{"formula": "missing O atom near the interface of amorphous HfO2 with amorphous Al2O3", "case": "interface 1, depth 4.1 Å into a-HfO2, 3 hafnium neighbors", "xc": "HSE", "remark": "one site in one model; not converged with the cell's size; a lower structure may be missing; this method missed its lab check; includes rebonding", "vertical defect level above the valence band edge of amorphous HfO2, charge state +2 to +1 [eV]": 4.57, "relaxation energy after the vertical transition from charge +2 to +1 [eV]": 1.23, "vertical defect level above the valence band edge of amorphous HfO2, charge state +1 to +2 [eV]": 1.75, "relaxation energy after the vertical transition from charge +1 to +2 [eV]": 1.58, "ΔQ = (Σ mi ΔR_i²)^½ between charge states +2 and +1 [amu^½ Å]": 14.3}